Calculated properties

crystal; symmetry; system; method; remark; result
orthorhombic ordered Hf1.5Zr0.5Co; Pmc21, #26; -; optB88-vdW; -; DOS within ~0.4 eV of EF 0.775 states/eV per atom
cubic MnCo2Sn; Fm-3m, #225; Li(Co) defect, 12.5% Li; r2SCAN; -; "DOS within ~0.4 eV of EF 0.432 states/eV per atom; spin polarisation of the electronic states near the Fermi level -1.77 %; total spin magnetic moment of the cell 21.05 Bohr magnetons; maximum local spin moment 3.582 Bohr magnetons"
monoclinic PbCd3S4; Pm, #6; O(i)^0 defect, 32-atom cell, from the pure elements; BEEF-vdW; doubtful: it includes the strain energy of another functional's geometry; defect formation energy 0.36 eV
trigonal Co2In3; P-3m1, #164; -; r2SCAN; -; "DOS within ~0.4 eV of EF 0.703 states/eV per atom; maximum local spin moment 1.172 Bohr magnetons"
Pd5AuCu2; I4/mmm; neutral N interstitial, 32-atom cell, from the pure elements; PET-OMat-S (machine-learned potential); -; defect formation energy 1.59 eV
Ti4VPd3; P4/mmm; (110) surface, 4.1 Å film; r2SCAN; -; magnetization M 0.43 Bohr magnetons per atom
Ga5Al3As8; P-4m2; -; r2SCAN; -; "calculated widest band gap in the vicinity of the Fermi level 1.440 eV; calculated HOMO-LUMO energy gap ΔEHL 1.440 eV"
cubic Co2ZnSi; Fm-3m, #225; -; LDA; doubtful: it includes the strain energy of another functional's geometry; E_form -0.42 eV per atom
rhombohedral Pd4CoCu3O8; R-3m, #166; -; CHGNet 0.3.0 (machine-learned potential); -; "isotropic shear modulus μ (Hill approximation) 25.50 GPa; isotropic Young's modulus in the Voigt–Reuss–Hill (VRH) scheme 72.27 GPa; C11 153.1 GPa; C12 112.5 GPa; C13 129.1 GPa; C33 370.3 GPa"
tetragonal Cu2ZnCl4; I-42m, #121; -; SOGGA; -; effective mass of electrons 0.33 m0
K2Pb2Ge2O7; P-3; (10-10) surface, 10.0 Å film; HSE06; -; calculated E_gap 3.62 eV
hexagonal MgPd2Ga; P63/mmc, #194; Al(Ga) defect, 1 in 8; AM05; doubtful: it includes the strain energy of another functional's geometry; substitutional energy -0.19 eV